Calculated properties

compound & symmetry & functional & result \\
\hline
Cd3Sb2 & P21/m & hybrid DFT (HSE06) & calculated band gap 0.28 eV \\
CsMn2F6 & Pmmm & r2SCAN+U & largest atomic moment 4.22 μB; magnetisation 0.00 T; lead of parallel spins over the best other order -14.8 meV per magnetic atom \\
EuAu₂Ge₂ & I4/mmm, No. 139 & DFT (r2SCAN) & formation energy -0.54 eV/atom \\
NiMnO₂(OH)₂ & P2₁/c, No. 14 & DFT (r2SCAN) & largest atomic moment 2.50 μB; magnetisation 0.19 T; lead of parallel spins over the best other order -28 meV per magnetic atom \\